First-principles data

| Crystal | Symmetry | System | Functional | Remark | Result |
|---|---|---|---|---|---|
| IrCo₅Al₆(010) | Cmmm, orthorhombic | thickness t = 18.2 Å | vdW-DF-cx | - | work function 4.79 eV |
| Ti₆TlSnC₂ | Fm3̄m, cubic | - | MACE-MPA-0 (machine-learned potential) | - | formation energy from the elements -0.55 eV per atom |
| Fe₄IrCoSi₂ | P4̄m2, tetragonal | tin atom occupying a silicon lattice site, 1/8 substitution | GGA-PBEsol | doubtful: the average over energy may be far from the value at the Fermi level itself, and can even change the other way | near-Fermi-level density of states (DOS, window half-width ≈ 0.4 eV) 0.632 states/eV per atom; spin polarization around the Fermi energy -16.08 % |
| HfAu5Zn4 | P4/mmm | (110) surface, 8.8 Å film | HSE06 | - | computed bandgap energy 0.00 eV |